DFT results

compound; symmetry; case; functional; remark; formation enthalpy [eV]
AgCuIn4; Cccm; neutral In vacancy (VIn) (site 2 of 2), 36-atom cell, from the pure elements; PET-OMAD-S (machine-learned potential); -; 0.69
W3MoS2Se6; P-6m2; neutral Mo self-interstitial (Mo_i), 36-atom cell, from the pure elements; PET-OMat-S (machine-learned potential); doubtful: it includes the strain energy of another functional's geometry; 2.43
Mg2PdAu4Zn; P4/mmm; neutral Pd-on-Au antisite (PdAu), 32-atom cell, from the pure elements; AM05; doubtful: it includes the strain energy of another functional's geometry; -0.20
CdAl2SnO6; R3; neutral Sn vacancy (VSn), 40-atom cell, from the pure elements; PET-OMat-S (machine-learned potential); -; 9.31
Sr4RuGaO8; Cmmm; neutral Sr vacancy (VSr) (site 1 of 2), 28-atom cell, from the pure elements; SevenNet-0 (machine-learned potential); not the ground state; 6.62
Pb3CdSn2S6; P-1; neutral Pb vacancy (site 2 of 2), 36-atom cell, from the pure elements; SG4; doubtful: it includes the strain energy of another functional's geometry; 1.14
Hf3Ta2NbC6; P-1; neutral Nb-on-Hf antisite (NbHf) (site 1 of 2), 24-atom cell, from the pure elements; r2SCAN+D3(BJ)-ATM; doubtful: it includes the strain energy of another functional's geometry; 1.08
Ta2Mo2S5Se3; P3m1; neutral Se vacancy (site 2 of 3), 48-atom cell, from the pure elements; r2SCAN+D3(BJ); -; 3.30
ZrCd3; Pm-3m; neutral Cd vacancy, 32-atom cell, Cd-rich; DFT-PBEsol; -; 1.87
Hf3PdNiSi3; Amm2; neutral Si-on-Pd antisite (SiPd), 48-atom cell, from the pure elements; DFT-HSE06; doubtful: it includes the strain energy of another functional's geometry; 1.62
LaAg6Al6; C2/m; neutral Al vacancy (VAl) (site 2 of 2), 26-atom cell, from the pure elements; PET-OMat-S (machine-learned potential); -; 0.77
Fe2NiGa; F-43m; neutral Ni vacancy, 32-atom cell, from the pure elements; DFT-r2SCAN; -; 1.71
Be12Fe; I4/mmm; neutral Fe vacancy (VFe), 52-atom cell, Be-rich; DFT-r2SCAN; -; 2.52
Na2AgSbBr6; R3; neutral Ag-on-Na antisite (AgNa) (site 2 of 2), 40-atom cell, from the pure elements; DFT (LDA); doubtful: it includes the strain energy of another functional's geometry; 2.89
HfZr5N6; P-6m2; neutral Zr-on-Hf antisite (ZrHf), 48-atom cell, from the pure elements; DFT-r2SCAN; -; -0.07
K2NaAg3C6N6; P-31m; neutral Ag vacancy (VAg), 36-atom cell, from the pure elements; DFT-HSE06; -; 2.65